## HfZrTiS₆ in Cm, #8
rVV10 results
formation enthalpy: -1.60 eV per atom

## NaBeN in Cmce, #64
PBEsol results
electron effective mass: 0.32 mₑ

## LuAlB₂O₆ in R3̄, #148
PBEsol results
min. optical phonon freq. at Γ (imag. as negative): 136.6 cm^-1
mean clamped-ion dielectric constant: 3.430
directionally averaged lattice thermal conductivity κ_L at 300 K: 11.32 W m⁻¹ K⁻¹
in-plane (⊥ c) lattice thermal conductivity at 300 K: 11.85 W m⁻¹ K⁻¹
lattice thermal conductivity κ_L along c at 300 K: 10.26 W m⁻¹ K⁻¹
mean phonon thermal conductivity κ_ph at 300 K, excluding phonon-isotope scattering: 11.39 W m⁻¹ K⁻¹

## ScNb₂B₆ in P6/mmm, #191
vdW-DF3-opt1 results
computed bandgap energy: 0.00 eV

## Pb₂Zn₂Se₃Te in Pm, #6
LDA results
electron effective mass: 0.21 mₑ

## Hf₂ZrTiO₈ in Cmm2, #35, +1.2% (001) biaxial strain
PBEsol results
ΔE vs. the undeformed cell: 3.826 meV per atom
avg. in-plane stress (+ = tension): 4.193 GPa

## InGaAl₂N₄ in R3m, #160
r2SCAN results
remark: without LO-TO splitting
top zone-centre optical mode: 791 cm^-1

## MgZnTh₂N₄ in Pmm2, #25
r2SCAN results
formation enthalpy: -1.23 eV per atom

## CsNaIn2Si2 in P4mm
PBEsol results
cell volume per atom: 29.6 A^3/atom

## TaVPt6 in Cmmm, +1.6% biaxial strain in the (001) plane
PBEsol results
net magnetic moment μ: 0.08 μB per atom

## Sr₂CdO₃ in Immm, #71
PBEsol results
cell volume per atom: 16.0 A^3/atom

## ordered Zn₀.₈Hg₀.₂O in I4/m, #87
LDA results
average DOS within approximately ±0.2 eV of the Fermi level: 0.075 states/eV per atom
arithmetic mean of the Voigt and Reuss shear moduli: 68.20 GPa
isotropic Young's modulus in the Voigt–Reuss–Hill (VRH) scheme: 183.3 GPa
elastic constant C11: 277.8 GPa
elastic constant C12: 152.0 GPa
elastic constant C13: 152.7 GPa

## LaLu₄AgS₈ in R3m, #160
LC-ωPBE results
cell volume per atom: 25.4 A^3/atom

## WTa2Ru5 in Fmm2
r2SCAN results
average DOS within approximately ±0.2 eV of the Fermi level: 0.792 states/eV per atom

## CsKHfF₆ in P312, #149
HSE06 results
computed minimum direct band gap: 8.812 eV

## Hf2RuCu in Fm-3m
SevenNet-l3i5 (machine-learned potential) results
min. optical phonon freq. at Γ (imag. as negative): -58.56 cm^-1